Computed values

| Formula | Symmetry | System | Theory | Remark | Result |
|---|---|---|---|---|---|
| Mo (molybdenum) | Im-3m | randomly distributed substitutional Ta on Mo sites, defect-to-lattice-site ratio 6.0:100 | PBEsol | - | shortest distance from Ta to the nearest Ta 2.76 Å; shortest distance from Ta to the nearest Mo 2.68 Å; shortest distance from Mo to the nearest Mo 2.66 Å |
| Mg at the W Σ3 (112) symmetric tilt GB with [1-10] tilt axis (bcc) | - | substituted for the most compressed W atom, one solute atom per 0.74 nm² of grain boundary | r2SCAN | this method missed its lab check | segregation energy from a substitutional site in bulk W (negative if bound) 0.15 eV |